DFT results

(111) facet of CaF2, ligand transfer F* + Al(CH3)3 → CH3* + AlF(CH3)2, which hands CH3 to a top Ca atom (originally bonded to 7 F), 1.52 nm² slab cell by r2SCAN+rVV10 (remark: the ligand ends on another atom) => C-Ca distance in the product between the atoms that were meant to bond 4.70 Å